- reaction Mo((CH3)3CN)2(N(CH3)2)2* → Mo((CH3)3CN)2(N(CH3)2)* + N(CH3)2* on Mo(321) precovered with 5.4 CO per nm², periodic surface cell of 1.67 square nanometres: harmonic transition-state theory on RPBE//rev-vdW-DF2 (remark: the barrier may be far too high, as the path may not begin at the reactant's lowest pose; may be too fast, as any rise to the separated fragments isn't counted; the reactant is unbound in this method, so this means little) log10 of the forward rate constant in s⁻¹ (200 °C) 1.8, log10 of the forward rate constant in s⁻¹ (300 °C) 3.5, log10 of the forward rate constant in s⁻¹ (400 °C) 4.6
- the reaction Rh(EtCp)(cod)* → Rh(cyclo[CH2CH2CHCHCH2CHCHCH])(EtCp)* + H* on Rh(211) precovered with 11.2 H per nm², 1.78 nm² cell, cod: 1,5-cyclooctadiene: harmonic transition-state theory on optB88-vdW//rev-vdW-DF2 (remark: the same calculation in rev-vdW-DF2 missed its lab check on clean surfaces' barriers; an adsorbate's ring lies on the surface, and has nearly left its metal; the barrier may be too high, as the path starts above the reactants' lowest state; may be too fast, as any rise to the separated fragments isn't counted) log10 of the forward rate constant in s⁻¹ (200 °C) 2.0, log10 of the forward rate constant in s⁻¹ (300 °C) 3.9, log10 of the forward rate constant in s⁻¹ (400 °C) 5.2
- Cl transfer to the surface (SiH2Cl2* → SiH2Cl* + Cl*) on the Si-terminated NbSi2(10-12) slab with a preadsorbed Nb layer of 16.9 atoms nm⁻², periodic surface cell of 1.53 square nanometres: harmonic transition-state theory on optB88-vdW//rev-vdW-DF2 (remark: the same calculation in rev-vdW-DF2 missed its lab check on clean surfaces' barriers; the surface itself rearranges; an adsorbed state may be short-lived; it may split as it lands; the layer has a lower arrangement that the search missed; the layer is metastable; further bonds break past the saddle) log10 of the forward rate constant in s⁻¹ (200 °C) 12.7, log10 of the forward rate constant in s⁻¹ (300 °C) 12.6, log10 of the forward rate constant in s⁻¹ (400 °C) 12.6
- elementary step SiH3Cl* → SiH2Cl* + H* on NiSi(111) (Ni/Si termination, Cl precoverage 6.9 nm⁻²), periodic surface cell of 1.16 square nanometres: harmonic transition-state theory on r2SCAN+rVV10//rev-vdW-DF2 (remark: the same calculation in rev-vdW-DF2 missed its lab check on clean surfaces' barriers) log10 of the forward rate constant in s⁻¹ (200 °C) 6.2, log10 of the forward rate constant in s⁻¹ (300 °C) 7.1, log10 of the forward rate constant in s⁻¹ (400 °C) 7.7
- reaction Al(hfac)I* → Al(hfac)* + I* on Al/Cu-terminated η2-CuAl(001) (axes b < c < a), hfac: hexafluoroacetylacetonate: harmonic transition-state theory on r2SCAN+rVV10//rev-vdW-DF2 (remark: the same calculation in rev-vdW-DF2 missed its lab check on barriers) log10 of the forward rate constant in s⁻¹ (200 °C) 6.3, log10 of the forward rate constant in s⁻¹ (300 °C) 7.4, log10 of the forward rate constant in s⁻¹ (400 °C) 8.2, log10 of the backward rate constant in s⁻¹ (300 °C, per site at unit coverages) 11.6
- the reaction SiHCl3* → SiHCl2* + Cl* on Si-terminated tetragonal MoSi2(112) precovered with 6.5 Br per nm², 1.24 nm² cell: harmonic transition-state theory on RPBE//rev-vdW-DF2 (remark: the surface itself rearranges; the layer rearranges into a lower form than its reference; the layer has a lower arrangement that the search missed; the barrier may be too high, as the path starts above the reactants' lowest state; counts from the reactant's rearranged layer; the top may be too high, as its layer is in a higher form than the reactant's; the reactant is unbound in this method, so this means little) log10 of the forward rate constant in s⁻¹ (200 °C) -27.0, log10 of the forward rate constant in s⁻¹ (300 °C) -20.3, log10 of the forward rate constant in s⁻¹ (400 °C) -15.6
- dissociation of adsorbed cyclo[C(CH2CH3)CH2CH2CH2CH2] into cyclo[C(CH2CH3)CH2CH2CH2CH]* and H* on Ir(100): harmonic transition-state theory on RPBE//rev-vdW-DF2 log10 of the forward rate constant in s⁻¹ (200 °C) 10.8, log10 of the forward rate constant in s⁻¹ (300 °C) 11.2, log10 of the forward rate constant in s⁻¹ (400 °C) 11.5, log10 of the backward rate constant in s⁻¹ (300 °C, per site at unit coverages) 4.8
- reaction Ru(EtCp)* + H* → Ru* + EtCpH* on Ru(10-15), EtCpH: 1-ethylcyclopentadiene: harmonic transition-state theory on RPBE//rev-vdW-DF2 (remark: an adsorbate's ring lies on the surface, and has nearly left its metal; the saddle is only one stage's, and another may be higher; DFT didn't follow the whole path) log10 of the forward rate constant in s⁻¹ (200 °C, per site at unit coverages) -4.5, log10 of the forward rate constant in s⁻¹ (300 °C, per site at unit coverages) -1.3, log10 of the forward rate constant in s⁻¹ (400 °C, per site at unit coverages) 1.0
- MoCl4* → MoCl3* + Cl* on Si-terminated Mo3Si(110) with 8.9 Si/nm² preadsorbed, periodic surface cell of 1.35 square nanometres: harmonic transition-state theory on optB88-vdW//rev-vdW-DF2 (remark: the same calculation in rev-vdW-DF2 missed its lab check on clean surfaces' barriers; no saddle was found on the path; may be too fast, as any rise to the separated fragments isn't counted) log10 of the forward rate constant in s⁻¹ (200 °C) 13.0, log10 of the forward rate constant in s⁻¹ (300 °C) 13.1, log10 of the forward rate constant in s⁻¹ (400 °C) 13.1, log10 of the reaction probability per collision from the gas (300 °C) 0.0
- the reaction Ru(Cp)* + H* → Ru* + CpH* on Al-terminated RuAl(100): harmonic transition-state theory on r2SCAN+rVV10//rev-vdW-DF2 (remark: the same calculation in rev-vdW-DF2 missed its lab check on barriers; the saddle is only one stage's, and another may be higher; DFT didn't follow the whole path; the saddle is mainly another motion than the bond's breaking) log10 of the forward rate constant in s⁻¹ (200 °C, per site at unit coverages) -14.9, log10 of the forward rate constant in s⁻¹ (300 °C, per site at unit coverages) -10.4, log10 of the forward rate constant in s⁻¹ (400 °C, per site at unit coverages) -7.2, log10 of the backward rate constant in s⁻¹ (300 °C, per site at unit coverages) 5.9
- reaction Al(CH3CH(CH2)CH3)(dmap)* → Al(CH3CH(CH2)CH3)* + dmap* on Al/Cu-terminated θ-CuAl2(101), dmap: 1-dimethylamino-2-propoxide: harmonic transition-state theory on RPBE//rev-vdW-DF2 log10 of the forward rate constant in s⁻¹ (200 °C) 3.0, log10 of the forward rate constant in s⁻¹ (300 °C) 4.9, log10 of the forward rate constant in s⁻¹ (400 °C) 6.2, log10 of the backward rate constant in s⁻¹ (300 °C, per site at unit coverages) 7.1
- reaction AlH3(N(CH3)3)* → AlH3* + N(CH3)3* on Al/Ni-terminated NiAl(110) precovered with 1.2 iPr-amd per nm², 1.64 nm² cell, iPr-amd: N,N'-diisopropylacetamidinate: harmonic transition-state theory on RPBE//rev-vdW-DF2 (remark: only an estimate, as no saddle converged; may be too fast, as any rise to the separated fragments isn't counted) log10 of the forward rate constant in s⁻¹ (200 °C) 8.5, log10 of the forward rate constant in s⁻¹ (300 °C) 9.5, log10 of the forward rate constant in s⁻¹ (400 °C) 10.2, log10 of the reaction probability per collision from the gas (300 °C, if the layer doesn't block it) -6.2